Q: What does DFT-HSE06 give for WIr$_5$ (Cmmm, No. 65) (remark: without LO-TO splitting)?
A: The highest zone-center phonon frequency is 225 cm-1.

Task: estimate the HSE06+BSE result for AlBN$_2$ (P-4m2, No. 115) (+1.5% (110) biaxial strain).
Answer: refractive index at 589 nm with excitons 2.265

Q: What does vdW-DF2 give for HfCoGe2 (P4/nmm)?
A: The density of states within about 0.2 eV of the Fermi level is 0.507 states/eV per atom.

Q: What does PBEsol+D3(BJ) give for Ba$_2$OTe (P4/nmm, No. 129) (+4.5% shear deformation between [001] and [100])?
A: The calculated band gap is 1.48 eV.
Experimentally, unstrained Ba2OTe (P4/nmm) has an optical gap of 3.0 eV (approximate value).

Q: What does DFT-HSE06 give for Al$_6$N$_5$P (P31m, No. 157) (+1.2% (0001) biaxial strain)?
A: The calculated band gap is 4.27 eV.

Q: What does DFT-PBEsol give for BeCu$_2$GeSe$_4$ (I-42m, No. 121)?
A: The density of states within about 0.2 eV of the Fermi level is 0.105 states/eV per atom, the shear modulus (Hill average) is 32.35 GPa, the Young's modulus (Hill average) is 84.52 GPa, the elastic constant C11 is 98.53 GPa, the elastic constant C12 is 57.01 GPa and the elastic constant C13 is 59.84 GPa.

Q: What does DFT-HSE06 give for Mg6Pd2Zn (P-3m1)?
A: The formation energy is -0.41 eV/atom.

Task: estimate the EAM (force field) result for Au3Pd2 (I4/mmm).
Answer: elastic constant C44 54.29 GPa, Poisson's ratio (Hill average) 0.405, longitudinal speed of sound in a polycrystal 3.674 km/s, transverse speed of sound in a polycrystal 1.472 km/s and elastic Debye temperature 196.7 K

Task: estimate the PBEsol+D3(BJ) result for AlBP$_2$ (P3m1, No. 156) (P = 2.5 GPa) (remark: doubtful: the gap is so narrow that the bands may be crossed or inverted).
Answer: calculated band gap 0.11 eV

Task: estimate the DFT-r2SCAN result for Sc$_2$ZrAlN (P4/mmm, No. 123).
Answer: formation energy -1.15 eV/atom

Q: What does vdW-DF-cx give for La2Rh3Ge (R-3m)?
A: The density of states within about 0.2 eV of the Fermi level is 0.516 states/eV per atom.

Task: estimate the DFT-r2SCAN result for SrAu$_2$GaSn (I-4m2, No. 119).
Answer: resistivity times mean free path, ρλ (along c) 21.67 10⁻¹⁶ Ω m²

Q: What does DFT-HSE06 give for CsZn2BO3Cl2 (R32) (-1.5% biaxial strain in the (0001) plane, other dimensions held)?
A: The mean distance to the nearest neighbour is 1.919 Å, the shortest distance from Cs to its first shell of neighbours is 3.395 Å and the longest distance from Cs to its first shell of neighbours is 3.395 Å.

Q: What does DFT-PBEsol give for TlTeO$_3$F (P2$_1$/m, No. 11)?
A: The formation energy is -1.10 eV/atom.

Q: What does DFT (LDA) give for NaHS (I4/m) (-1.2% biaxial strain in the (001) plane)?
A: The energy relative to the unstrained cell is 1.047 meV/atom and the mean in-plane stress, positive in tension is -0.916 GPa.

Q: What does DD-r2SCANH give for Sr$_2$CN$_2$BrI (Cm, No. 8)?
A: The calculated band gap is 6.46 eV.

Q: What does SevenNet-0 (machine-learned potential) give for Ca$_2$Al$_3$Ge (P-6m2, No. 187) (remark: doubtful: it relaxed to a cell whose proportions differ from the given one's by over 8%)?
A: The volume is 23.7 Å³/atom.

Task: estimate the rVV10 result for Se$_2$Cl (C2/m, No. 12).
Answer: lowest optical phonon at the zone centre (negative if imaginary) 42.38 cm⁻¹

Q: What does DFT-PBEsol give for Ca$_2$CuSi (Amm2, No. 38)?
A: The phonon-limited resistivity at 300 K is 26.7 μΩ cm.

Q: What does DFT-HSE06 give for AlGe$_3$C$_3$N (Pm, No. 6)?
A: The calculated band gap is 2.81 eV.

Task: estimate the HSE06+D3 result for SeP2O6F2 (P-3).
Answer: calculated band gap 5.13 eV

Task: estimate the rev-vdW-DF2 result for TiTaMnNi (F-43m, No. 216).
Answer: density of states within about 0.2 eV of the Fermi level 1.105 states/eV per atom and mean Fermi velocity 2.832 10⁵ m/s

Q: What does rev-vdW-DF2 give for LaSn$_2$Sb (P4/mmm, No. 123)?
A: The density of states within about 0.2 eV of the Fermi level is 0.618 states/eV per atom.

Task: estimate the DFT-r2SCAN result for BaLaNi$_2$P$_2$ (P-3m1, No. 164) (lattice parameters set to BaLaNi$_2$As$_2$ values).
Answer: mean distance to the nearest neighbour 2.689 Å and mean distance from the P site to its 3 nearest neighbours 2.394 Å